When H interstitial in amorphous In-Si-O (In:Si = 14:1) (avg. over sites) is calculated with r2SCAN (remark: a learned potential made the glass; not checked against measurements; in r2SCAN it would probably ionise first at some sites), the minimum one-step diffusion barrier for H hopping between metal neighbors in the -1 charge state is 0.84 eV.
When interstitial N$_2$ in amorphous In-Ga-O (In:Ga = 3:1) (mean over near-void sites) is calculated with r2SCAN (remark: a learned potential made the glass; not checked against measurements; a lower hop is often missed; one hop doesn't show how mobile it is), the lowest single-jump migration energy E$_m$ of N$_2$ (charge 0) is 1.87 eV.
When fluorine incorporated in place of oxygen in an amorphous oxide of In, Ga and Zn in the atomic ratio 1:4:1 (avg. over sites) is calculated with r2SCAN (remark: a learned potential made the glass; not checked against measurements; a lower hop is often missed; one hop doesn't show how mobile it is), the minimum migration barrier for a single F hop in the +1 charge state is 1.57 eV.
When interstitial Cl in amorphous InGaZnO4 (cooled at 3 K/ps) (mean over sites) is calculated with HISS (remark: a learned potential made the glass; not checked against measurements; a lower hop is often missed; one hop doesn't show how mobile it is), the minimum migration barrier for a single Cl hop in the -1 charge state is 1.14 eV.
When fluorine incorporated in place of oxygen in an amorphous oxide of In, Ga and Zn in the atomic ratio 5:1:3 (avg. over sites) is calculated with HSE06 (remark: a learned potential made the glass; not checked against measurements; a lower hop is often missed; one hop doesn't show how mobile it is), the minimum migration barrier for a single F hop in the +1 charge state is 1.47 eV.
When F interstitial in amorphous In-Zn-O (In:Zn = 1:1) (mean over 3 sites with 1 In + 1 Zn around the defect's anion) is calculated with HSE06 (remark: a learned potential made the glass; not checked against measurements; a lower hop is often missed; one hop doesn't show how mobile it is), the minimum migration barrier for a single F hop in the -1 charge state is 0.76 eV.